r²SCAN + Boltzmann transport with a constant relaxation time run on SrNiSn3 (space group I4mm, No. 107), r2SCAN-relaxed structure (remark: this method missed its lab check on Hall coefficients for a constant mean free path; a component's sign depends on the scattering that is assumed) finished: ordinary Hall coefficient R0 at 295 K in a weak field parallel to a (negative for electron-like carriers) = 4.59 ×10⁻¹⁰ m³/C, ordinary weak-field Hall coefficient at 295 K with the field along the c axis (negative for electron-like carriers) = 4.61 ×10⁻¹⁰ m³/C, direction-averaged ordinary low-field Hall coefficient RH at 295 K (negative for electrons) = 4.60 ×10⁻¹⁰ m³/C
PBEsol + Boltzmann transport with a constant relaxation time run on V8N (space group P42/mnm), r2SCAN structure (remark: the same calculation in r2SCAN missed its lab check on Hall coefficients for a constant mean free path; so anisotropic that a polycrystal's value can lie far from the mean) finished: ordinary Hall coefficient R0 at 295 K in a weak field parallel to a (negative for electron-like carriers) = 0.761 ×10⁻¹⁰ m³/C, ordinary weak-field Hall coefficient at 295 K with the field along the c axis (negative for electron-like carriers) = 3.85 ×10⁻¹⁰ m³/C, direction-averaged ordinary low-field Hall coefficient RH at 295 K (negative for electrons) = 1.79 ×10⁻¹⁰ m³/C